{"compound": "splitting of BeI(g) into atomic beryllium and atomic iodine", "method": "CCSD(T)//ωB97X-D3(BJ)", "remark": "not checked against measurements", "bond dissociation energy (BDE) at 0 K [eV]": 2.17}
{"compound": "reaction CH₃CF₂CH₃(g) → CH₃CF₂(g) + CH₃(g)", "system": "parent molecule: 2,2-difluoropropane", "method": "B2GP-PLYP-D3(BJ)//ωB97X-D3(BJ)", "remark": "not checked against measurements", "bond dissociation energy (BDE) at 0 K [eV]": 3.95}
{"compound": "reaction B(CF₃)Cl₂(g) → B(CF₃)Cl(g) + Cl(g)", "method": "PBE0-D3(BJ)//ωB97X-D3(BJ)", "remark": "not checked against measurements", "bond dissociation energy (BDE) at 0 K [eV]": 5.17}
{"compound": "gas-phase dissociation Sn(tBu)(NMe2)2 → Sn(tBu)(NMe2) + NMe2", "method": "ωB97M-V//ωB97X-D3(BJ)", "remark": "not checked against measurements", "bond dissociation energy (BDE) at 0 K [eV]": 1.19}
{"compound": "reaction SiClBr₂I(g) → SiClBr₂(g) + I(g)", "method": "PBE0-D3(BJ)//ωB97X-D3(BJ)", "remark": "not checked against measurements", "bond dissociation energy (BDE) at 0 K [eV]": 2.96}
{"compound": "splitting of IrCl(g) into atomic iridium and atomic chlorine", "method": "ωB97M-V//ωB97X-D3(BJ)", "remark": "not checked against measurements", "bond dissociation energy (BDE) at 0 K [eV]": 3.61}
{"compound": "gas-phase dissociation Si(nBu)Cl3 → SiCl3 + nBu", "method": "B2GP-PLYP-D3(BJ)//ωB97X-D3(BJ)", "remark": "not checked against measurements", "bond dissociation energy (BDE) at 0 K [eV]": 3.86}
{"compound": "gas-phase dissociation Ru(OMe) → Ru + OCH3", "method": "r2SCAN-D4//ωB97X-D3(BJ)", "remark": "not checked against measurements; an atom's spin-orbit lowering may be too small", "bond dissociation energy (BDE) at 0 K [eV]": 2.80}
{"compound": "splitting of OsS(g) into atomic osmium and atomic sulfur", "method": "r2SCAN-D4//ωB97X-D3(BJ)", "remark": "not checked against measurements; includes a large, rough spin-orbit shift", "bond dissociation energy (BDE) at 0 K [eV]": 4.30}
{"compound": "gas-phase dissociation Ge(OEt)2 → Ge(OEt) + OEt", "method": "r2SCAN-D4//ωB97X-D3(BJ)", "remark": "not checked against measurements; a structure keeps a stray imaginary mode", "bond dissociation energy (BDE) at 0 K [eV]": 3.75}
{"compound": "reaction MoBr₂(g) → MoBr(g) + Br(g)", "method": "CCSD(T)//ωB97X-D3(BJ)", "remark": "not checked against measurements", "bond dissociation energy (BDE) at 0 K [eV]": 3.28}
{"compound": "reaction GeCl₃Br(g) → GeCl₃(g) + Br(g)", "method": "r2SCAN-D4//ωB97X-D3(BJ)", "remark": "not checked against measurements", "bond dissociation energy (BDE) at 0 K [eV]": 3.12}
{"compound": "the gas-phase dissociation TiCl(NMe2) → Ti(NMe2) + Cl", "method": "PBE0-D3(BJ)//ωB97X-D3(BJ)", "remark": "not checked against measurements; a ground state's spin is unsure", "bond dissociation energy (BDE) at 0 K [eV]": 5.07}
{"compound": "reaction SiFCl₂(g) → SiFCl(g) + Cl(g)", "method": "PBE0-D3(BJ)//ωB97X-D3(BJ)", "remark": "not checked against measurements", "bond dissociation energy (BDE) at 0 K [eV]": 2.91}
{"compound": "gas-phase dissociation TeH(tBu) → Te(tBu) + H", "method": "PBE0-D3(BJ)//ωB97X-D3(BJ)", "remark": "not checked against measurements", "bond dissociation energy (BDE) at 0 K [eV]": 2.66}
{"compound": "the gas-phase dissociation InCl3(CO) → InCl3 + CO", "method": "PBE0-D3(BJ)//ωB97X-D3(BJ)", "remark": "not checked against measurements", "bond dissociation energy (BDE) at 0 K [eV]": 0.36}